{"compound": "ferroelectric orthorhombic (Pca2_1) Hf0.5Zr0.5O2(111) sandwiched between short-circuited Ir(111) electrodes", "system": "6 cation planes thick, ordered alloy, fcc Ir strained to fit the film, abrupt single-domain model, polarization counted from cubic fluorite, with 1/2 O added and 1/2 H added for each outermost cation at its top interface, polarized toward the top interface, at the interface that the polarization points away from", "method": "r2SCAN+rVV10", "remark": "not checked against measurements", "area-normalised count of contacts from film oxygen to electrode iridium [per nm²]": 8.8, "minimum d(O–Ir) across the interface (film O, electrode Ir) [Å]": 1.98, "interatomic distance averaged over O(film)···Ir(electrode) contacts [Å]": 2.14, "area-normalised count of contacts from film hafnium to electrode iridium [per nm²]": 15.5, "minimum d(Hf–Ir) across the interface (film Hf, electrode Ir) [Å]": 3.02, "interatomic distance averaged over Hf(film)···Ir(electrode) contacts [Å]": 3.46}